W3MoCu2Al10 (P4/mmm) by HSE06 -> theoretical bandgap 0.0 eV
Na2BrI (Imma) by HSE12 -> theoretical bandgap 4.9 eV